Computed values

| Formula | Case | Functional | Remark | Result |
|---|---|---|---|---|
| film of triclinic HfZrO4(001) [baddeleyite (001)] on trigonal SrSb2O6(10-12) | - | r²SCAN+rVV10 with HSE06 band edges | - | VBO (HfZrO4 relative to SrSb2O6) 0.42 eV; CBO (HfZrO4 relative to SrSb2O6) 0.94 eV |
| Si0.84375Ge0.15625/Si0.59375Ge0.40625 on Si0.75Ge0.25(110) | - | HSE06 + SOC | - | CBO (Si0.59375Ge0.40625 relative to Si0.84375Ge0.15625) 0.105 eV; VBO (Si0.84375Ge0.15625 relative to Si0.59375Ge0.40625) -0.236 eV; calculated band gap of Si0.84375Ge0.15625 1.053 eV; calculated band gap of Si0.59375Ge0.40625 0.922 eV |
| cubic TiC(100)/cubic InP(100) | - | r²SCAN+rVV10 with HSE06 band edges | this method failed a lab check: a barrier's change between two metals on one substrate | electron barrier height 0.07 eV; hole barrier height 1.32 eV |
| β-(AlxGa1−x)2O3 (x = 0.375)/β-Al0.5In0.25Ga1.25O3, pseudomorphic on β-Al0.5In0.25Ga1.25O3(−201) | - | a dielectric-dependent hybrid + SOC | - | CBO (β-Al0.5In0.25Ga1.25O3 relative to β-Al0.75Ga1.25O3) -0.243 eV; calculated band gap of β-Al0.75Ga1.25O3 5.618 eV; calculated band gap of β-Al0.5In0.25Ga1.25O3 5.127 eV |
| P21/c La2SiO5(10-1) on I-42d SiO2(100) | - | r²SCAN+rVV10 with HSE06 band edges | - | VBO (La2SiO5 relative to SiO2) 1.87 eV; CBO (La2SiO5 relative to SiO2) 0.28 eV |
| film of orthorhombic Ni2Ge(100) on triclinic HfZrO4(001) [baddeleyite (001)] | - | r²SCAN+rVV10 | this method failed a lab check: work of separation | work of interfacial separation 1.27 J m-2 |
| a-P2O5–single-layer MoSe2 interface | - | r²SCAN | a learned potential made the glass; this method failed its lab check | insulator density 1.923 g/cm³; electronic dielectric constant of the gate insulator 1.993 |
| film of orthorhombic Co2Si(001) on monoclinic V2O5(001) | - | r²SCAN+rVV10 | - | minimum distance across the interface d_min 1.69 Å; interface dipole -2.56 eV |
| film of hexagonal Y5Ge3(10-10) on cubic LaMg3(110) | - | r²SCAN+rVV10 | - | work of interfacial separation 1.86 J m-2; minimum distance across the interface d_min 2.69 Å; contact potential difference (CPD) 0.71 eV |
| amorphous Si0.8Ta0.2O2.1 on InGaAs2 | - | r²SCAN with hybrid band edges | a learned potential made the glass; this method failed its lab check | conduction band offset (barrier for electrons) 3.354 eV; valence band offset (barrier for holes) 4.369 eV |
| VAu2–InAlAs2(001) interface | - | r²SCAN | - | interface energy E_int 0.57 J m-2 |
| film of hexagonal Ti2GaN(0001) on cubic CsCl(110) | - | r²SCAN+rVV10 | this method failed a lab check: work of separation | work of interfacial separation 0.64 J m-2 |
| GaAs0.125P0.75Sb0.125/GaP, pseudomorphic on GaP(001) | - | HSE06 + SOC | - | CBO (GaP relative to GaAs0.125P0.75Sb0.125) 0.107 eV; VBO (GaAs0.125P0.75Sb0.125 relative to GaP) 0.549 eV; calculated band gap of GaAs0.125P0.75Sb0.125 1.562 eV; calculated band gap of GaP 2.218 eV |
| Fdd2 Au2O3(010) on F-43m ZnS(110) | - | r²SCAN+rVV10 with HSE06 band edges | - | VBO (Au2O3 relative to ZnS) -0.50 eV; CBO (Au2O3 relative to ZnS) -1.40 eV |
| AlP1−xSbx (x = 0.1875)/AlAs0.375P0.5625Sb0.0625, pseudomorphic on GaAs(110) | - | HSE06 + SOC | - | CBO (AlAs0.375P0.5625Sb0.0625 relative to AlP0.8125Sb0.1875) 0.081 eV; VBO (AlP0.8125Sb0.1875 relative to AlAs0.375P0.5625Sb0.0625) 0.182 eV; calculated band gap of AlP0.8125Sb0.1875 1.595 eV; calculated band gap of AlAs0.375P0.5625Sb0.0625 1.858 eV |
| crystalline Ir/a-Al2O3 | - | r²SCAN | a learned potential made the glass; this method failed its lab check | Φm,eff 5.358 eV |
| cubic HoAs(100)/cubic SrTiO3(100) | - | r²SCAN+rVV10 with HSE06 band edges | this method failed a lab check: a barrier's change between two metals on one substrate; 4f levels left out | electron barrier height 0.27 eV; hole barrier height 3.07 eV |
| film of cubic GaN(110) on orthorhombic YFeO3(001) | - | r²SCAN+rVV10 | - | work of interfacial separation 2.35 J m-2; minimum distance across the interface d_min 1.87 Å; interface dipole 0.90 eV |
| film of cubic CuAu3(100) on hexagonal K3Sb(10-11) | - | r²SCAN+rVV10 | this method failed a lab check: work of separation | work of interfacial separation 1.25 J m-2 |
| I-42d AgInS2(110) on P-4m2 InGaP2(112) [zincblende (110)], fit 2 | - | HSE06 | not checked against measurements | VBO (AgInS2 relative to InGaP2) -0.48 eV; CBO (AgInS2 relative to InGaP2) -0.82 eV |
| film of orthorhombic PtO2(110) on cubic ZnS(110) | - | r²SCAN+rVV10 | - | work of interfacial separation 1.42 J m-2; minimum distance across the interface d_min 1.66 Å; interface dipole 2.19 eV |
| Sn substituting for Si at the Ti5Si3(10-11)/Si(001) interface | incorporated dose: 1.69x10^14 at/cm2 | r²SCAN | another sort of site lies lower; the contact is strongly strained; an idealized interface; this method failed its lab check | energy at the Ti site in bulk Ti5Si3 relative to the main interface site 0.67 eV |
| film of rhombohedral InGaZnO4(11-20) on cubic PbS(111) | - | r²SCAN+rVV10 | - | work of interfacial separation 0.50 J m-2; minimum distance across the interface d_min 2.32 Å; interface dipole 0.73 eV |
| InAs/AlAs1−xSbx (x = 0.625), pseudomorphic on GaSb(001) | - | HSE06 + SOC | - | CBO (AlAs0.375Sb0.625 relative to InAs) 1.134 eV; VBO (InAs relative to AlAs0.375Sb0.625) -0.070 eV; calculated band gap of InAs 0.263 eV; calculated band gap of AlAs0.375Sb0.625 1.326 eV |
| P-4m2 Si3Ge(110) [diamond structure (100)] on I-42d ZnSiAs2(100), fit 3 | - | HSE06 | not checked against measurements | VBO (Si3Ge relative to ZnSiAs2) -0.07 eV; CBO (Si3Ge relative to ZnSiAs2) -0.93 eV |
| crystalline Zr3ScN4/a-Al2O3 | - | r²SCAN | a learned potential made the glass | workfunction of the detached gate metal 2.019 eV; work per unit area to separate the interface without relaxation 1.741 J m-2 |
| film of cubic V3Sb(100) on rhombohedral Cs2O(0001) | - | r²SCAN+rVV10 | - | minimum distance across the interface d_min 3.20 Å; interface dipole 1.94 eV |
| In substituting for Si at the NiSi(212)/Si(001) interface | incorporated dose: 0.56x10^14 at/cm2 | r²SCAN | the contact is strongly strained; an idealized interface; this method failed its lab check | impurity energy at the interface relative to the Si interior -1.36 eV; bulk-to-interface segregation energy ΔE_seg (NiSi bulk reference) -0.83 eV |
| film of tetragonal SrS2(001) on cubic InAs(100) | - | r²SCAN+rVV10 with HSE06 band edges | - | VBO (SrS2 relative to InAs) -0.28 eV; CBO (SrS2 relative to InAs) 1.81 eV |
| O impurity on the As site at the Ag(110)/GaAs(110) interface | incorporated dose: 2.2x10^14 at/cm2 | r²SCAN | an idealized interface; this method failed its lab check on Si and Ge | n-type Schottky barrier height 0.50 eV; Schottky barrier height to p-type material, φBp 0.46 eV |
| tetragonal Ta2Ni(211)/rhombohedral KPrO2(10-14) | - | r²SCAN+rVV10 with HSE06 band edges | this method failed a lab check: a barrier's change between two metals on one substrate; 4f levels left out | electron barrier height 1.07 eV; hole barrier height 3.96 eV |
| P212121 BaSiO3(001) on Pc Ag2ZnSiO4(010) | - | r²SCAN+rVV10 | - | work of interfacial separation 1.12 J m-2; minimum distance across the interface d_min 1.97 Å; interface dipole -1.65 eV |